Computed values

compound  symmetry  theory  result
CoFe3  Cmmm  r²SCAN  Im ε_inter at ħω = 0.5 eV 34; Im ε_inter at ħω = 0.75 eV 27; Im ε_inter at ħω = 1 eV 28; Im ε_inter at ħω = 1.25 eV 25; Im ε_inter at ħω = 1.5 eV 21; Im ε_inter at ħω = 2 eV 18
NiPtRhSc  Pmmm  r²SCAN  average volume per atom 14.5 Å³/atom